The (100) surface of MgLa2SiO6 (I4/m) (8.0 Å film) was studied in DFT-HSE06, where its surface energy equals 1.13 J/m^2.
Within DFT-PBEsol, tetragonal BaZnBiSb (100) (I4/mmm, No. 139) (6.8 Å thick) is found to have a surface energy of 0.62 J/m^2.
Within DFT-HSE06, the (100) surface of Ir2CoNi (I-4m2) (7.2 Å film) (remark: doubtful: it includes the strain energy of another functional's geometry) is found to have a surface energy of 0.99 J/m^2.
tetragonal Ni5Zn2As (100) (I4/mmm, No. 139) (9.0 Å thick) was studied in r2SCAN+rVV10, where its surface energy equals 2.10 J/m^2.
A-type Y2O3 (10-11) (16.6 Å thick) was studied in DFT-PBEsol, where its surface energy equals 1.98 J/m^2. Measurements on Y2O3 (cubic, Ia-3) find a mean surface energy of 1.66 J/m² (surface enthalpy).
tetragonal Hf4MoPd (110) (P4/mmm, No. 123) (9.4 Å thick) was studied in rev-vdW-DF2 (remark: doubtful: it includes the strain energy of another functional's geometry), where its surface energy equals 2.01 J/m^2.
hexagonal Ti4InSnC2 (11-20) (P-6m2, No. 187) (7.8 Å thick) was studied in HSE12s (remark: doubtful: it includes the strain energy of another functional's geometry), where its surface energy equals 2.30 J/m^2.
The (010) surface of LiAg3Ru2O6 (C2/m) (4.4 Å film) was studied in DFT-PBEsol, where its surface energy equals 1.39 J/m^2.
The (101) surface of V5MoMn4 (P4/mmm) (5.6 Å film) was studied in DFT-HSE06 (remark: doubtful: it includes the strain energy of another functional's geometry), where its surface energy equals 3.73 J/m^2.
Within PET-OMat-S (machine-learned potential), the (11-20) surface of Ba2MgAu (R3m) (14.2 Å film) is found to have a surface energy of 0.32 J/m^2.
Within DFT-r2SCAN, the (110) surface of HfCrRuAl (F-43m) (11.0 Å film) is found to have a surface energy of 2.42 J/m^2.
orthorhombic Ir5Pt (100) (Cmmm, No. 65) (3.8 Å thick) was studied in SevenNet-0 (machine-learned potential), where its surface energy equals 1.84 J/m^2.
Within DFT-PBEsol, orthorhombic Sr2Cu (010) (Pnma, No. 62) (4.3 Å thick) is found to have a surface energy of 0.56 J/m^2.
Within DFT-PBEsol, orthorhombic Cs2PdS2 (010) (Immm, No. 71) (14.7 Å thick) is found to have a surface energy of 0.45 J/m^2.
The (001) surface of Y2HfO5 (Cmcm) (10.8 Å film) was studied in DFT-PBEsol, where its surface energy equals 1.38 J/m^2.
orthorhombic Sc3CuO (110) (Cmcm, No. 63) (12.5 Å thick) was studied in DFT-HSE06 (remark: doubtful: it includes the strain energy of another functional's geometry), where its surface energy equals 1.42 J/m^2.